Simulation summary

Within harmonic transition-state theory on optB88-vdW//rev-vdW-DF2, the reaction TiCp2* → Ti(cyclo[CCHCHCHCH])(Cp)* + H* on Si-terminated C54-TiSi2(111) (remark: the same calculation in rev-vdW-DF2 missed its lab check on barriers) is found to have a 200 °C forward rate constant, log10(k/s⁻¹) of 7.0, a 300 °C forward rate constant, log10(k/s⁻¹) of 7.8, a 400 °C forward rate constant, log10(k/s⁻¹) of 8.4 and a 300 °C reverse rate constant per site at unit coverages, log10(k/s⁻¹) of 3.5.
Within HISS, interstitial H in amorphous In-Ga-O with an In/Ga atomic ratio of 1/1 (EF at CBM, ½H2 as reference state, 180-atom structure no. 5) (remark: a learned potential made the glass; not checked against measurements) is found to have a formation energy at the most stable site in charge state +1 of -0.80 eV and a formation energy at the most stable site in charge state -1 (hydride only at charge -1) of 0.35 eV.